DFT results

LDA predicts that hexagonal calcium oxide in P63/mmc (+1.5% biaxial strain in the (0001) plane) has an ε(0) of 13.8. In the lab, unstrained CaO (Fm-3m) shows a static permittivity of 11.8 (283 K, at 2 MHz). PBEsol predicts that orthorhombic TiSi3C4 in Amm2 has an ε(0) of 15.3. PBEsol gives monoclinic ordered Al0.5Ga1.5Se3 in Cm an ε(0) of 8.6. PBEsol predicts that YAl2InO6 in R-3 has an ε(0) of 12.9. r2SCAN predicts that Lu2AlGaN4 in C2/m (on the lattice of Sc2AlGaN4) has an ε(0) of 27.3. PBEsol gives tetragonal Na2MgSiSe4 in I-42m an ε(0) of 12.3. PBEsol gives Sc2InAlN4 in R-3m an ε(0) of 36.5. PBEsol gives LiNbO3-type ZnSnO3 in R3c (+4.5% uniaxial strain along [1-100]) (remark: doubtful) an ε(0) of 18.2. r²SCAN+D3(BJ) gives tetragonal Mg2CdZnO4 in I-42m (+2.4% biaxial strain in the (001) plane, other dimensions held) an ε(0) of 7.9. r2SCAN gives indium vanadate-III (+0.75% biaxial strain in the (100) plane) an ε(0) of 8.9. r2SCAN gives Cd4Bi6O13 in Amm2 an ε(0) of 26.6. PBEsol predicts that Rb4Li2BiSb in Amm2 (remark: doubtful) has an ε(0) of 12.2. r2SCAN gives BaGaTaO5 in C2/c an ε(0) of 21.8. PBEsol predicts that perovskite potassium tantalate (remark: doubtful: two programs disagree under PBEsol) has an ε(0) of 493.7. Experimentally, KTaO3 (Pm-3m) has a static permittivity of 242 (cubic perovskite). PBEsol predicts that tetragonal digallium pentatelluride in I4/m (+1.2% shear strain between [001] and [110]) (remark: doubtful) has an ε(0) of 25.3. r2SCAN gives rhombohedral NaAl2BiO6 in R3 (on the lattice of NaTi2BiO6) (remark: doubtful) an ε(0) of 17.1.